First-principles data

At the r2SCAN level, AgAuCdO2 [C2/c] shows a ⟨d⟩ from the Cd site to its 4 NNs of 2.228 Å.
At the r2SCAN level, CdGaSiN3 [Cc] shows a ⟨d⟩ from the Cd site to its 4 NNs of 2.292 Å.
According to HSE06, Cd2Zn2TeS3 [Cm, no. 8] has a ⟨d⟩ from the Cd site to its 4 NNs of 2.580 Å.
At the rVV10 level, C4H4I2CdN2 [C2/c, no. 15] shows a ⟨d⟩ from the Cd site to its 4 NNs of 2.730 Å.